freestanding AlN thin film with (110) surfaces and 3 cation layers derived from the Fm-3m rocksalt structure, bare surfaces
functional: r2SCAN on r2SCAN+rVV10 geometries
remark: not checked against measurements
energy of the crystal that it was cut from relative to the bulk wurtzite (P63mc) phase: 331.0 meV per cation

freestanding GaN thin film with (110) surfaces and 5 cation layers derived from the Fm-3m rocksalt structure, bare surfaces
functional: r2SCAN+rVV10
remark: not checked against measurements
energy of the crystal that it was cut from relative to the bulk wurtzite (P63mc) phase: 867.8 meV per cation

freestanding ZnO thin film with (110) surfaces and 3 cation layers derived from the Fm-3m rocksalt structure, bare surfaces
functional: r2SCAN on r2SCAN+rVV10 geometries
remark: not checked against measurements
energy of the crystal that it was cut from relative to the bulk wurtzite (P63mc) phase: 203.3 meV per cation